According to LAK on r2SCAN geometries, a Zn atom (bonded to 4 O; 2.49 Å from the defect) at interstitial H (charge -1; as a hydroxyl; nearest metals Zn at 2.5 Å, In at 2.7 Å, In at 2.7 Å, Ga at 2.9 Å and Ga at 3.6 Å) in low-density a-InGaZnO₄ (ρ = 4.75 g/cm³) (remark: such values missed their lab check; a learned potential made the glass; it may ionize in a larger cell; metals trap two of the electrons, and in HSE06 such forms are almost never as stable as charge +1) has a quadrupole coupling C_Q of ⁶⁷Zn of 28.5 MHz.